Computed values

Within r²SCAN, AgCrF5 (space group C2/c) is found to have an energy of formation of -2.34 eV per atom.
Within GGA-PBEsol, Ni₄GaSi (space group Pmn2₁) is found to have an energy of formation of -0.51 eV per atom.
Within r²SCAN, Ca₃Mg₂B₁₄ (space group I4/mmm) (treated as non-magnetic) is found to have an energy of formation of -0.33 eV per atom.
Within r2SCAN+rVV10, CuBeS₂ (space group P4̄m2) is found to have an energy of formation of -0.74 eV per atom.
Bi₄Te₂O₉Br₂ (space group P4mm) was studied in r2SCAN+rVV10, where its energy of formation equals -1.26 eV per atom.
NdPt3B (space group P4mm) was studied in GGA-PBE, where its energy of formation equals -0.87 eV per atom.
K2LiCoCl6 (space group C2/m) was studied in r2SCAN+rVV10, where its energy of formation equals -1.74 eV per atom.
Within GGA-PBE, Re₃S₂Br₂Cl₃ (space group C2/m) is found to have an energy of formation of -0.66 eV per atom.
Within r2SCAN0, NaCaBe₂F₇ (space group P1̄) is found to have an energy of formation of -3.73 eV per atom.
Within r²SCAN, Ti₂FeRu₅B₂ (space group P4/mbm) is found to have an energy of formation of -0.54 eV per atom.
Within r²SCAN, IrSbP (space group Pc) is found to have an energy of formation of -0.55 eV per atom.
Ba₃WB₂O₉ (space group Cm) was studied in r²SCAN, where its energy of formation equals -2.85 eV per atom.